Crystal	Space group	Case	Method	Remark	Result
Ba2CaReO6	I4/m	Tc substituting for Re, 1 in 4	r²SCAN	doubtful	density of states within about 0.4 eV of the Fermi level 0.461 states/eV per atom
Ca2La2Ir	P2/m	Pt substituting for Ir, 1 in 6	v2-sregTM	-	density of states within about 0.4 eV of the Fermi level 1.011 states/eV per atom
Al₅Rh₄Ta	P4/mmm, #123	-	r2SCAN+rVV10	-	density of states within about 0.4 eV of the Fermi level 0.300 states/eV per atom
Co2Ni	I41/amd	-	BEEF-vdW	-	density of states within about 0.4 eV of the Fermi level 1.042 states/eV per atom; spin polarisation near the Fermi level -69.74 %; largest spin moment on one atom 1.663 μB
Rh₆Ti₂B	Fm-3m, #225	Zr_Ti center, 1 in 8	r²SCAN	-	density of states within about 0.4 eV of the Fermi level 0.536 states/eV per atom
Ga₃NiPt₄Y₂	C222, #21	-	GGA-PBEsol	-	density of states within about 0.4 eV of the Fermi level 0.542 states/eV per atom
Ni₆LaSi₄	P-6m2, #187	Bi_Si center (9-fold site), 1 in 12	r²SCAN	-	density of states within about 0.4 eV of the Fermi level 0.558 states/eV per atom
TiTaMo2Co12	P-6m2	-	HSE06	-	density of states within about 0.4 eV of the Fermi level 0.483 states/eV per atom
VTiSrO₅	C2/c, #15	Ba_Sr center, 1 in 4	GGA-PBEsol	-	density of states within about 0.4 eV of the Fermi level 0.404 states/eV per atom; spin polarisation near the Fermi level 54.72 %; net spin moment of the cell 3.941 μB; largest spin moment on one atom 0.584 μB
Bi₂TiZr₆	P31m, #157	-	SCAN	-	density of states within about 0.4 eV of the Fermi level 0.774 states/eV per atom
rhombohedral perovskite CuLaO₃	-	Mo_Cu center, 1 in 8	GGA-PBEsol	-	density of states within about 0.4 eV of the Fermi level 0.267 states/eV per atom
plumbic oxide	Pnma, #62	Br_O center (4-fold site), 1 in 16	HISS+SOC	-	density of states within about 0.4 eV of the Fermi level 0.062 states/eV per atom
Sr2NiSi3	Pmm2	Co substituting for Ni, 1 in 4	r²SCAN	-	density of states within about 0.4 eV of the Fermi level 0.414 states/eV per atom
Al₄Cu₄WTa₃	Cm, #8	Ti_Ta center (next to 7 Al, 5 Cu, 1 Ta and 3 W), 1 in 9	r2SCAN+SOC	-	density of states within about 0.4 eV of the Fermi level 0.439 states/eV per atom
Mg₉Si₅	P6₃/m, #176	Au_Si center (site 3 of 3), 1 in 10	HISS	-	density of states within about 0.4 eV of the Fermi level 0.178 states/eV per atom
Al₁₅Fe₉O₃₂	C2/m, #12	Cl_O center (site 11 of 12), 1 in 32	GGA-PBEsol	not the ground state	density of states within about 0.4 eV of the Fermi level 0.385 states/eV per atom; spin polarisation near the Fermi level -96.55 %; net spin moment of the cell 36 μB; largest spin moment on one atom 3.578 μB